Calculated properties

At the PBEsol level, CsLaOTe (R3m) (remark: doubtful) shows a static εr of 21.5.
According to PBEsol, GeSiO₄ (C222₁) (+1% (010) biaxial strain) has a static εr of 4.8.
At the r2SCAN level, Li₂ZnTi₃O₈ (P2₁3) (+0.8% (001) biaxial strain) shows a static εr of 30.7. In experiments on unstrained Li2ZnTi3O8 (P4332), the static permittivity is 26.68 (ceramic, microwave frequency, molten-salt powder, sintered at 975 C).
At the PBEsol level, Ba₂PbTiO₆ (Fm-3m) (ε_biax = +3% in the (001) plane, all other strains zero) (remark: doubtful) shows a static εr of 208.3.
At the PBEsol level, Mg₃Al₂S₆ (R3) shows a static εr of 7.3.
According to PBEsol, B1 thallium chloride (+1% (110) biaxial strain) has a static εr of 21.0. Experimentally, unstrained TlCl (Pm-3m) has a static permittivity of 32.
According to PBEsol, Cs₃RbCl₄ (Im-3m) has a static εr of 9.3.
According to PBEsol, K2TaNbO6 (Cm) has a static εr of 100.3. Experiment gives KTa0.50Nb0.50O3 (alloy) a static permittivity of 290 (at 12.5 GHz, 350 nm film on R-plane sapphire, resonant cavity).
At the PBEsol level, CdSb₂O₆ (P-31m) shows a static εr of 10.8.
At the PBEsol level, Ti₂SiGeO₈ (I-4m2) shows a static εr of 29.0.
According to SG4, LiTaRuSi (F-43m) has a static εr of 35.4.
At the PBEsol level, parawollastonite-type cadmium metasilicate (under uniaxial strain of +1% in the [010] direction) shows a static εr of 9.1.
At the PBEsol level, potassium uranate (I4/mmm) (ε_biax = +3% in the (100) plane, all other strains zero) shows a static εr of 15.5.
At the r2SCAN level, alpha-magnesium pyrophosphate (P2₁/c) shows a static εr of 6.5. In the lab, it shows a static permittivity of 6.1 (α, ceramic, microwave frequency).
At the PBEsol level, Ca₃GeO₅ (P-43m) shows a static εr of 12.0.
According to PBEsol, SrB2PtO6 (R-3) has a static εr of 8.7.